C49-TiSi2/Si(110), with Sr segregated at the interface | r²SCAN | interface energy E_int: 1.14 J/m2
Y2In/Ge(001) | r²SCAN | interface energy E_int: -1.23 J/m2